Computed values

SrMgAg5, slab cut parallel to the (100) plane, ca. 7 Å thick, outermost silver exchanged for copper by BLYP => work function 3.36 eV
Ti2Ta4Nb (0 1 0) in P-1, 6.1-Å-thick slab by HSE12s => work function 3.93 eV
Mg3RhGa2 in Immm, (001) surface, 7.7 Å film by HSE06 => work function 3.65 eV
RuRh2 (0 0 1) in I4/mmm, 5.7-Å-thick slab by HISS => work function 4.45 eV
Pd2NiGe4 (10-11) in R-3m, 9.9-Å-thick slab by HSE06 => work function 4.61 eV
LaSb2 (0 1 0) in P2_1/c, 3.6-Å-thick slab by HISS => work function 3.49 eV
Sc6IrAs2 (10-10) in P-62m, 6.3-Å-thick slab by r²SCAN => work function 3.14 eV
Zn2InAl2, slab cut parallel to the (100) plane, slab thickness of about 10 Å, indexed in the ordered cell, In atoms nearest the surface replaced with Sn by HISS (remark: doubtful) => work function 4.52 eV
Fe4CoSi in P4/mmm, (110) surface, 7.9 Å film by HSE06 => work function 4.65 eV
Hf4GaSnN2 (11-20) in P-6m2, 6.4-Å-thick slab by r²SCAN => work function 3.65 eV
ordered NbAs0.5P0.5 (0 1 0) in Imm2, 5.1-Å-thick slab by rMS-RPBEl => work function 4.37 eV
Ba2PdGa2, slab cut parallel to the (001) plane, slab thickness of about 11 Å, indexed in the ordered cell, Ga atoms nearest the surface replaced with Cd by PBEsol => work function 2.76 eV
Pd5Ag2 (0 0 1) in C2/c, 10.7-Å-thick slab by r²SCAN => work function 4.69 eV
Sc4FeCo3, slab cut parallel to the (100) plane, ≈9-Å-thick layer, film plane {110} in the underlying cubic frame, outermost Co exchanged for Ru by HSE06 (remark: doubtful) => work function 4.12 eV
SrRh2Sn2 (1 0 0) in I4/mmm, 6.6-Å-thick slab by r²SCAN => work function 3.80 eV
L12 MnNi3 in Pm-3m, (311) surface, 4.2 Å film by HSE06 (remark: doubtful) => work function 4.18 eV
Mn3Co (1 0 0) in I4/mmm, 8.7-Å-thick slab by PBEsol (remark: doubtful) => work function 4.64 eV
BaCaZn, (100) film, about 14 Å thick (on the ordered crystal's own axes) by vdW-DF3-opt2 => work function 2.99 eV
Ba3In2Ge2 in Immm, (100) surface, 11.2 Å film by HSE06 => work function 3.20 eV
Hf2TaSe6, 2D slab by vdW-DF2 => work function 5.22 eV
YNi4Ga2Al (11-20) in R-3m, 10.0-Å-thick slab by PBEsol => work function 4.40 eV
MnCuGa (11-20) in P-6m2, 6.1-Å-thick slab by PBEsol => work function 4.64 eV
Ru3Ir2NiAl2, slab cut parallel to the (110) plane, ~8 Å thick, indexed on the ordered crystal's axes by TASK => work function 4.77 eV
In2AsSb in C2/m, (010) surface, 10.1 Å film by HSE06 => work function 4.55 eV